First-principles data

At the HSE06 level, a neutral vacant nitrogen site in Zr3N2 [Immm] (35-atom cell, Zr-rich growth conditions) (remark: doubtful: it includes the strain energy of another functional's geometry) shows an E_form of 0.12 eV.
At the r2SCAN level, neutral helium at an interstitial site in SrCuP [P-6m2] (pure-element reservoirs, 24-atom supercell) shows an E_form of 0.95 eV.
At the TASK level, the (001) surface of Ti2VSi6 [C222] (19.4 Å thick film) shows a workfunction of 3.16 eV.
At the r²SCAN+SOC level, hafnium substituting for niobium (next to 12 Co, 1 Nb and 3 W) in TaNb2WCo8 [P3m1] (substitution level 1/6) shows a density of states within about 0.4 eV of the Fermi energy of 1.389 states/eV per atom.
At the optB88-vdW level, YGaI [P-3m1] shows a density of states within about 0.2 eV of the Fermi energy of 0.163 states/eV per atom.
At the PBEsol level, Co2Pt2Ni3 [R-3m] shows a density of states within about 0.2 eV of the Fermi energy of 1.291 states/eV per atom, a degree of spin polarisation around E_F of -72.27 % and a largest on-site spin moment of 1.814 μB.
At the PBEsol level, the (010) surface of LaAu3Ge [Cm] (9.7 Å film) shows a specific surface energy of 1.07 J/m2.
At the BEEF-vdW level, a slab model of the (110) surface of YScIrZn (thickness ≈ 10 Å, Lu substituted for the outermost Sc) shows a workfunction of 3.51 eV.
At the WC level, the (100) surface of Pb2Sn2SeTe3 [C2/m] (7.3 Å film) (remark: doubtful: it includes the strain energy of another functional's geometry) shows a specific surface energy of 0.60 J/m2.
At the HSE06 level, arsenic substituting for germanium (site 1 of 4) in LaYNi2Ge4 [C2] (substitution level 1/16) shows a density of states within about 0.4 eV of the Fermi energy of 0.319 states/eV per atom.
At the HSE06 level, titanium substituting for yttrium (3-fold site) in Y3InN2 [P6_3/mmc] (substitution level 1/18) shows an energy of substitution of 0.59 eV.
At the r2SCAN level, Cu substituting for Rh in Nb3Rh [Pm-3n] (1 in 8) shows an energy of substitution of 1.54 eV.
According to HSE06, Bi substituting for Mg (site 1 of 3) in Mg3CdZn2S6 [Cm] (1 in 9) (remark: doubtful: it includes the strain energy of another functional's geometry) has an energy of substitution of 4.33 eV.
At the OFR2 level, Ti2SbS [R3m] shows a density of states within about 0.4 eV of the Fermi energy of 0.679 states/eV per atom.
At the r2SCAN level, Ag3SnSe3 [R-3] shows a lattice parameter along the a axis of 7.307 Å and a c-axis lattice parameter of 21.60 Å.
At the r2SCAN level, gallium substituting for silicon in TiPdSi [Pnma] (substitution level 1/16) shows an energy of substitution of 0.77 eV.
According to MACE-MPA-0 (machine-learned potential), yttrium substituting for calcium in pyrochlore calcium pyroniobate (substitution level 1/8) has an energy of substitution of -1.43 eV.
According to mTASK, a slab model of the (100) surface of AlB2P2As (film thickness ~9 Å, plane indexed on the ordered lattice, Sb replacing the outermost As atoms) has a workfunction of 4.44 eV.
According to PBEsol, La4PtAu3Ge8 [Cm] has a theoretical band gap of 0.00 eV.
At the rVV10 level, a neutral vacant selenium site (site 6 of 7) in Ti2Pt2Se7Te [Pm] (24-atom host supercell) shows a density of states within about 0.4 eV of the Fermi energy of 0.516 states/eV per atom.
According to r2SCAN, Pt4S3Se3Te2 [P1] has a density of states within about 0.4 eV of the Fermi energy of 0.257 states/eV per atom.
According to PBEsol, CaTa2Ru3 [P4/mmm] has an elastic constant C33 of 215.2 GPa, an elastic constant C44 of 68.39 GPa, an isotropic Poisson ratio (VRH) of 0.271, a polycrystalline longitudinal elastic wave velocity v_l of 4.753 km s⁻¹, a polycrystalline transverse sound velocity of 2.662 km s⁻¹ and an elastic-constant Debye temperature T_D of 344.5 K.
At the r2SCAN level, hafnium substituting for zirconium (13-fold site) in Zr3Ni2Si4 [C2/m] (substitution level 1/9) shows a density of states within about 0.4 eV of the Fermi energy of 0.376 states/eV per atom.
According to HSE06, arsenic substituting for ruthenium in CsCl-type ruthenium monoaluminide (with 3.7% arsenic) has a density of states within about 0.4 eV of the Fermi energy of 0.547 states/eV per atom.